Formula & Symmetry & Case & Functional & Calculated bandgap [eV] \\
\hline
ordered Mg0.5Cd0.25Zn0.25S & Cm & - & HSE06@PBE & 3.23 \\
ordered CdS0.8Se0.2 & Imm2 & under uniaxial strain of +2.4% in the [001] direction & PBEsol & 0.75 \\
Nb2V2WMo & C2/m & on the lattice of Zr2V2WMo & r²SCAN & 0.00 \\
RuCoNi2 & Cc & under uniaxial strain of +1.2% in the [100] direction & PBE & 0.00 \\